Simulation summary

Within r2SCAN, the (10-3) surface of Zr6Co2N (P21/c) (no spin) is found to have a work function of 3.8 eV.
Within r2SCAN+U, F₄MnSn (P1̄, #2) is found to have a shear modulus of 24 GPa and a Young's modulus of 55 GPa.
AsO₃Sc (Pnma, #62) (temperature: 300) was studied in Boltzmann equation in the hybrid HSE06, where its mean lattice thermal conductivity in HSE06 at 300 K equals 6.25 W/(m K), its lattice thermal conductivity in its worst direction at 300 K by the Boltzmann equation in HSE06 equals 5.63 W/(m K), its ratio of the best direction's lattice thermal conductivity to the worst's at 300 K by the Boltzmann equation in HSE06 equals 1.26, its mean width of the phonons, as a share of their frequency, at 300 K by the Boltzmann equation in HSE06 equals 2.27 % and its share of the lattice thermal conductivity that is tunnelling between modes at 300 K by the Boltzmann equation in HSE06 equals 9.15 %.
Within r2SCAN+rVV10, Ga₄GeS₄ (Pa3̄, #205) is found to have a lattice thermal conductivity along a at 300 K by the Boltzmann equation in r2SCAN of 8.79 W/(m K), a lattice thermal conductivity along b at 300 K by the Boltzmann equation in r2SCAN of 8.79 W/(m K), a lattice thermal conductivity along c at 300 K by the Boltzmann equation in r2SCAN of 8.79 W/(m K), a free path beyond which half of the heat is carried at 300 K by the Boltzmann equation in r2SCAN of 302.4 nm, a mean lattice thermal conductivity with one isotope of each element at 300 K by the Boltzmann equation in r2SCAN of 8.95 W/(m K) and a share of the heat-carrying phonons' scattering that is by four-phonon collisions at 300 K by the Boltzmann equation in r2SCAN of 4.0 %.